- cyclo[CCHCH2CHCHCH] adsorbed on Co(0001): r2SCAN+rVV10//rev-vdW-DF2 (remark: the same calculation in rev-vdW-DF2 missed its lab check) E_form using CH4 gas and H2 gas as references 6.73 eV
- bare anatase TiO2(101), ordered monolayer of the alcohol C12H26O (R-OH → RO* + H*, R = dodecyl, H* on a surface anion), 3.45 molecules per nm², 2 per cell: r2SCAN+rVV10 on rev-vdW-DF2 geometries (remark: this kind of calculation missed its lab check; such changes were mostly too negative; protons moved, so the layer isn't quite the equation's product) work function change upon coating (vacuum level shift, no band bending) -1.81 eV